Calculated properties

Q: What does r2SCAN ΔSCF on r2SCAN+rVV10 geometries give for a surface Hf atom (bonded to 6 O, and to F of the adsorbate; 1.1 Å below the adsorbate-free surface's top heavy atom; Hf-O 1.92 to 2.62 Å, Hf-adsorbate F 2.31 Å) beside reacted hexafluorobutadiene (split into C4F4 (on Hf and O) and 2 × F (on Hf)) on clean monoclinic HfO₂(001) slab (surface coverage 0.95 nm⁻²) (remark: its lab check passed, but had no case like this; the surface is metastable, as it has a lower form; other products may be lower; less sure for a transition metal in a compound)?
A: The Hf 4f7/2 BE shift from the substrate signal is 0.19 eV, the ΔBE_initial(Hf 4f7/2) vs. substrate peak is 0.00 eV and the core-hole screening contribution to the Hf 4f7/2 BE shift relative to the substrate signal is 0.19 eV.